Computed values

Task: estimate the r²SCAN+D3(BJ) result for HfZrO4 (Pc) (remark: doubtful: it includes the strain energy of another functional's geometry).
Answer: formation enthalpy -3.81 eV per atom

Task: estimate the r2SCAN result for CdZn2STe2 (C222).
Answer: formation enthalpy -0.47 eV per atom

Q: What does HSE06 give for NbRu2Pt (P4/mmm)?
A: The formation enthalpy is -0.54 eV per atom.

Q: What does LDA give for ordered Zr0.5Ti0.5Ni3 (Cmmm)?
A: The formation enthalpy is -0.44 eV per atom.

Task: estimate the r2SCAN result for Ba2CaSnTe4 (P2/m).
Answer: formation enthalpy -1.56 eV per atom

Q: What does SevenNet-0+D3(BJ) (machine-learned potential) give for Rb2KTlI4 (P2/m)?
A: The formation enthalpy is -1.56 eV per atom.

Task: estimate the r2SCAN result for CaBaSe2 (R-3m).
Answer: formation enthalpy -2.31 eV per atom

Task: estimate the HSE06 result for Pb4Sn2S2TeSe3 (C2).
Answer: formation enthalpy -0.48 eV per atom

Q: What does r2SCAN give for Mo2CSi (P6_3/mmc)?
A: The formation enthalpy is -0.13 eV per atom.

Q: What does optB86b-vdW give for VCrNi10 (C2/m) (remark: doubtful: it includes the strain energy of another functional's geometry)?
A: The formation enthalpy is -0.09 eV per atom.

Task: estimate the PBEsol result for Zr3CN (R32).
Answer: formation enthalpy -1.14 eV per atom

Task: estimate the rev-vdW-DF2 result for Zr2TaRu6Al3 (Cmmm) (remark: doubtful: it includes the strain energy of another functional's geometry).
Answer: formation enthalpy -0.64 eV per atom

Task: estimate the LAK result for Sr2AuCu (Amm2) (remark: doubtful: it includes the strain energy of another functional's geometry).
Answer: formation enthalpy -0.45 eV per atom

Q: What does r2SCAN give for ordered Sn0.375Ge0.375Si0.25 (R3m)?
A: The formation enthalpy is 0.15 eV per atom.

Q: What does PET-OMat-S (machine-learned potential) give for Ru2IrSi3 (P4/mmm)?
A: The formation enthalpy is -0.50 eV per atom.

Task: estimate the PET-OMat-S (machine-learned potential) result for Ti3MoC3N (R3m).
Answer: formation enthalpy -0.92 eV per atom

Q: What does vdW-DF-cx give for HfZr2PtS8 (C2/m) (remark: doubtful: it includes the strain energy of another functional's geometry)?
A: The formation enthalpy is -1.32 eV per atom.

Task: estimate the PBEsol result for LaMnSi3 (I4mm).
Answer: formation enthalpy -0.55 eV per atom

Task: estimate the r2SCAN result for Ta3Ru4Al (Cmmm).
Answer: formation enthalpy -0.55 eV per atom

Q: What does r2SCAN give for ZnVGe (P4/nmm)?
A: The formation enthalpy is -0.17 eV per atom.

Task: estimate the r2SCAN result for Ge2SiN4 (R3m) (remark: doubtful: two programs disagree under PBEsol).
Answer: formation enthalpy -0.37 eV per atom

Q: What does HSE06 give for NbTi3C2N2 (I4/mmm)?
A: The formation enthalpy is -1.35 eV per atom.

Task: estimate the AM05 result for Ba5Sb2OSe (P4/mmm).
Answer: formation enthalpy -1.72 eV per atom

Q: What does PBEsol give for Ca2Zn2SiGa (P-6m2)?
A: The formation enthalpy is -0.42 eV per atom.